## amorphous InGaZnO4 of low density (4.75 g/cm³), O atom (bonded to 2 In, 1 Ga and 1 Zn; 3.25 Å from the defect) at an O vacancy (charge +2; the missing O was bonded to 2 In and 1 Ga; nearest metals Ga at 2.0 Å, In at 2.4 Å, Zn at 2.8 Å, Ga at 2.8 Å and In at 2.8 Å)
r2SCAN meta-GGA results
remark: such values missed their lab check; a learned potential made the glass; includes a lasting rearrangement of the glass
quadrupole coupling C_Q of ¹⁷O: 4.48 MHz
field-gradient asymmetry η: 0.34

## Hf(NEtMe)4 adsorbed on amorphous SiO2 with 2.1 OSiMe3 and 2.1 OH per nm², molecular adsorbate, areal density 0.69 nm⁻²
rev-vdW-DF2//r2SCAN+rVV10 results
remark: not checked against measurements; one small patch, and a learned potential made the glass; the surface is metastable, as it has a lower form
adsorption energy (negative if bound): -0.82 eV

## diamond cubic Si in Fd-3m, C on Si's site next to interstitial N, charge -1, atom: N with 2 Si at 1.63 to 1.65 Å, part of the defect
r2SCAN ΔSCF results
remark: such values missed their lab check; one k-point can split like atoms by about 0.3 eV
core-level N 1s binding-energy shift (relative to N on Si's site at charge -1): -2.31 eV
initial-state part of the N 1s shift (relative to N on Si's site at charge -1): -2.28 eV
final-state (screening) part of the N 1s shift (relative to N on Si's site at charge -1): -0.03 eV

## freestanding (100)-oriented HfO2 thin film 8 cation layers thick, cut from the ferroelectric orthorhombic Pca2_1 phase, polar axis along c, clean surfaces
one-shot HSE06 on r2SCAN+rVV10 orbitals and geometries results
remark: not checked against measurements; the k-mesh can miss a band edge
electron affinity (from the bulk band edge, mean of both faces): 2.55 eV

## reaction Rh(acac)(cod)* → Rh(cyclo[CH2CH2CHCHCH2CHCHCH])(acac)* + H* on Rh(111) precovered with 3.8 NH per nm², 1.57 nm² cell, acac: acetylacetonate, cod: 1,5-cyclooctadiene
rev-vdW-DF2 results
remark: this method missed its lab check on clean surfaces' barriers
activation barrier from the adsorbed reactant: 0.89 eV
energy of the transition state less that on the clean surface, both relative to the gas: 0.92 eV

## B2LuOs in Pnma, lattice parameters b < a < c
r2SCAN meta-GGA results
lattice constant a: 5.779 Å
lattice constant b: 5.243 Å
lattice constant c: 6.282 Å

## bare Ru(0001), reaction Hf(NMe2)4 → C8H23HfN4* + H* (by C-H scission; Hf(NMe2)4 = tetrakis(dimethylamido)hafnium) at a full inhibitor layer of trichloro(propyl)silane (bound by Si(nPr)Cl3 → SiC3H7Cl* + 2 Cl*; 1.3 per nm²), less one molecule per cell,, 1.57 nm² cell
rev-vdW-DF2//r2SCAN+rVV10 results
remark: not checked against measurements; the inhibitors move aside, over an unknown barrier
transition-state energy (relative to the separated reactants): -2.79 eV
activation barrier (from the adsorbed state): 0.45 eV
shift of the transition-state energy by the inhibitor (inhibited less uninhibited surface, each at its best site): 0.04 eV
reaction energy (from the separated reactants to the adsorbed products): -3.65 eV

## (Ta_WV_S) pair in suspended monolayer 2H-WS2
HSE06 hybrid DFT results
remark: not checked against measurements
binding energy (positive if they attract) (between neutral defects): 0.09 eV

## amorphous Si3N4, surface groups: 4.3 NH2/nm² + 4.3 NH/nm², (1-ethyl-1,4-cyclohexadiene)(ethylbenzene)ruthenium adsorbed on a full inhibitor layer of acetic acid (bound by AcOH + NH2* → C2H3O2* + NH3; 4.3 per nm²), cell footprint 1.16 nm²
optB88-vdW//r2SCAN+rVV10 results
remark: not checked against measurements; crowded by its periodic images; one patch of a glass that a learned potential made; the slab has a lower form
molecular adsorption energy (negative if bound): -1.25 eV

## surface reaction SiF3_ads → SiF2_ads + F_ads on CoSi(100), Co/Si termination
rev-vdW-DF2 results
F-Si distance in the transition state (breaking bond): 2.22 Å
magnitude of the transition state's imaginary frequency (rigid slab): 133 cm-1
net Bader charge on the adsorbate in the transition state: -0.57 e
zero-point correction to the forward barrier: -0.04 eV